DFT results

Formula	Symmetry	System	Method	Remark	Result
elementary step CH2CH* + * → CH2* + CH* on Ru(10-11)	-	-	rev-vdW-DF2	this method missed its lab check	activation barrier from the adsorbed reactant 0.75 eV
CF2 adsorbed on bare amorphous InGaZnO4	-	coverage 0.86 per nm², intact	r²SCAN+rVV10	not checked against measurements; one small patch, and a learned potential made the glass; at best metastable, as a reacted form is lower in r2SCAN+rVV10; a bond of the surface opens	adsorption energy (negative if bound) -3.00 eV
α-cristobalite SiO2(101) with 4.9 Q3 silanols (single Si-OH) per nm²	-	reaction O-Hf(NEt2)3* + H2O → O-Hf(NEt2)2(OH)* + HNEt2 (co-reactant's ligand exchange; following O-H* + Hf(NEt2)4 → O-Hf(NEt2)3* + HNEt2; the grafted Hf is bonded to one O and one OH of the surface), surface cell area 1.63 nm²	r²SCAN+rVV10	-	Bader charge of the reacting Hf atom at the transition state 2.50 e; Bader charge of the reacting N atom at the transition state -1.27 e
wurtzite AlN with B on 4.17% of the cation sites	-	(0001) film at -1% biaxial strain, one quasi-random Al46B2N48 cell, lowest unconstrained path found for polarization reversal in 48 formula units	DFT-LDA	not checked against measurements	switching barrier 93.0 meV per formula unit
clean Ge(111)-2×2 adatom surface	-	reaction AsH3(g) → AsH2* + H* (dissociative adsorption; AsH2 goes to the Ge adatom and H to the Ge rest atom) at an adatom and the nearest rest atom (bare Ge and bare Ge), surface cell area 1.66 nm²	RPBE//r²SCAN+rVV10	not checked against measurements	adsorption energy before reaction (negative if bound) 0.13 eV; reaction energy (from the separated reactants to the product) -0.62 eV
SiC	P63mc	4H, relaxed (pure) shear in the (10-10)[-12-10] system	RPBE	the same calculation in r2SCAN missed its lab check	ideal shear strength (first peak of the true stress) 33.8 GPa
the gas-phase dissociative ionization e⁻ + Bi(SH) → Bi⁺ + SH + 2 e⁻	-	-	PBE0-D3(BJ)//ωB97X-D3(BJ)	not checked against measurements; an atom's spin-orbit lowering may be too small	thermochemical threshold energy at 0 K 9.71 eV
elementary step CH3C(CH2)(CH3)N* + * → CH3C(CH3)N* + CH2* on W(110)	-	-	RPBE//rev-vdW-DF2	-	activation barrier from the adsorbed reactant 0.59 eV
B at an W site in a-W2N	-	site average	r²SCAN	a learned potential made the glass	Bader charge of B -0.60 e; Bader volume of B 10.1 Å³; magnetic moment of B 0.0 μB; distance from B to its nearest atom 2.10 Å
wurtzite BeO	-	Ti substituting for Be (Ti_Be)	r²SCAN	the spin is unsure	local moment on the Ti atom (charge 0, in its PAW sphere) 1.66 μB; local moment on the Ti atom (charge -1, in its PAW sphere) 2.02 μB
EtNH2 adsorbed on bare Cu(111)	-	molecularly adsorbed at 1.14 per nm²	vdW-DF2	the same calculation in r2SCAN+rVV10 missed its lab check	adsorption energy (negative if bound) -0.64 eV
attack by the O atom of aqueous NH2OH on SiO2 (modeled by the Si(OH)3-OSiH3 cluster) with rupture of the Si–O bond	-	plus 3 explicit H2O, etchant conc. 1 M, proceeding associatively	ωB97M-V/SMD//B3LYP-D4	this method missed its lab check	Gibbs energy of the reactant complex relative to the separated reactants (25 °C) 13.7 kJ/mol; Gibbs energy of the first transition state relative to the separated reactants (Si-O forms, 25 °C) 46.0 kJ/mol; Gibbs energy of the first intermediate relative to the separated reactants (adduct, 25 °C) 34.0 kJ/mol; Gibbs energy of the second intermediate relative to the separated reactants (adduct, 25 °C) 86.7 kJ/mol; Gibbs energy of the product complex relative to the separated reactants (25 °C) 42.2 kJ/mol